Calculated properties

| formula | space group | method | result |
|---|---|---|---|
| orthorhombic Zn₃Co₂La | Pmma | DFT (r2SCAN) | C11 155 GPa; C12 72.7 GPa; C13 51.8 GPa; C22 145 GPa; C23 51.2 GPa; C33 136 GPa |
| beta-cadmium monouranate | - | DFT (r2SCAN) | C44 28.6 GPa; C55 62.6 GPa; C66 14.0 GPa |
| trigonal HfAgKCl₆ | P-31c | r²SCAN+rVV10 | C11 33.3 GPa; C12 23.4 GPa; C13 14.1 GPa; C33 15.5 GPa; C44 9.1 GPa; C15 4.8 GPa |
| orthorhombic GaInCu₆ | Pmm2 | DFT (r2SCAN) | C44 42.9 GPa; C55 40.8 GPa; C66 56.0 GPa |